Calculated properties

| crystal | symmetry | system | theory | volume [Å³ per atom] |
|---|---|---|---|---|
| ZrSnS2Se2 | P3m1 | -1% uniaxial strain along [1-100] | DFT (LDA) | 22.6 |